DFT results

With the Wannier-Mott model (on r2SCAN's masses and permittivity), we obtain for orthorhombic Ca3PbS4 in Cmmm (remark: by the Wannier-Mott model) a calculated E_b of the optical-gap exciton of 0.11 eV. With G0W0 with the Bethe-Salpeter equation (from r2SCAN), we obtain for orthorhombic TiSn2O6 in Pbcn (remark: only a ceiling) a calculated E_b of the optical-gap exciton of 0.48 eV. Calculations on wurtzite SiC with the Wannier-Mott model (on r2SCAN's masses and permittivity) (remark: by the Wannier-Mott model) yield a calculated E_b of the optical-gap exciton of 0.06 eV. Calculations on orthorhombic InAl2P3 in Cmc21 with the Wannier-Mott model (on r2SCAN's masses and permittivity) (remark: by the Wannier-Mott model) yield a calculated E_b of the optical-gap exciton of 0.03 eV.